DFT results

Ni₃RhIr₂ (Fddd, no. 70) by r²SCAN => formation energy -0.01 eV per atom
K₃Li₃As₂ (R-3m, no. 166) by r²SCAN+rVV10 => formation energy -0.61 eV per atom
YAgSnS₃ (Pnma, no. 62) by r²SCAN => formation energy -1.15 eV per atom
TaRh2 (C2/m) by r²SCAN => formation energy -0.60 eV per atom
UZrS₃ (Pnma, no. 62) by r²SCAN => formation energy -1.85 eV per atom
Na₂V₃O₅(PO₄)₂ (Pccn, no. 56) by r²SCAN+U => formation energy -2.47 eV per atom
Cs₂TlSb₂Cl₉ (P-3m1, no. 164) by r²SCAN+rVV10 => formation energy -1.52 eV per atom
Ni₁₃Au₃ (Amm2, no. 38) by r²SCAN => formation energy 0.10 eV per atom
RbCd₄AsP₂ (R-3m, no. 166) by r²SCAN+rVV10 => formation energy -0.31 eV per atom
Ti3Pd4P4 (Pm) by r²SCAN => formation energy -0.91 eV per atom
Ti₈Zn₂C₃N₃ (P-3m1, no. 164) by r²SCAN => formation energy -1.18 eV per atom
Ti₃TaCo₄ (R-3m, no. 166) by r²SCAN => formation energy -0.34 eV per atom
Cs₂CuF₄ (Cmce, no. 64) by r²SCAN+U => formation energy -2.57 eV per atom
CdIn₆Br₈ (R-3, no. 148) by r²SCAN+rVV10 => formation energy -0.76 eV per atom
K₂RhCl₂F₄ (I4/mmm, no. 139) by r²SCAN => formation energy -2.09 eV per atom
CaPd₂Ga₂ (I4/mmm, no. 139) by r²SCAN => formation energy -0.76 eV per atom
La₄Ni₃Bi₈ (P-4m2, no. 115) by r²SCAN+rVV10 => formation energy -0.69 eV per atom
Sc₃CoIr₂ (P-3m1, no. 164) by r²SCAN => formation energy -0.89 eV per atom
K₅CuO₂(CO₃) (Aem2, no. 39) by r²SCAN => formation energy -1.53 eV per atom
Rb₂BrF₆ (C2/m, no. 12) by r²SCAN => formation energy -1.86 eV per atom
VPtSi (Pnma, no. 62) by r²SCAN => formation energy -0.79 eV per atom
MgPdAl (Pnma, no. 62) by r²SCAN => formation energy -0.64 eV per atom
C12H22CoN4O6 (P-1) by r²SCAN+rVV10 => formation energy -0.42 eV per atom
RbNaGa2Cl8 (R-3) by r²SCAN+rVV10 => formation energy -1.75 eV per atom
GdMgCuAs₂ (P3m1, no. 156) by r²SCAN => formation energy -0.96 eV per atom
Ag₄Au₈Ga (Pmm2, no. 25) by r²SCAN => formation energy -0.04 eV per atom
La₂MgPt₆B (R-3m, no. 166) by r²SCAN => formation energy -0.95 eV per atom
MgGa (Cmcm) by r²SCAN => formation energy -0.17 eV per atom [experimental value: MgGa (I41/a): formation enthalpy -21.07 kJ/mol (derived from measured fusion and liquid mixing enthalpies, fusion and mixing calorimetry)]
RbPaPo₃ (P6₃/mmc, no. 194) by r²SCAN+rVV10 => formation energy -0.79 eV per atom
Sc₂Pt₃Ge₂ (Pbam, no. 55) by r²SCAN => formation energy -1.09 eV per atom
Li₃UV₂S₆ (C2/m, no. 12) by r²SCAN => formation energy -1.56 eV per atom
LaGdAu₂Ge₂ (P3m1, no. 156) by r²SCAN => formation energy -0.93 eV per atom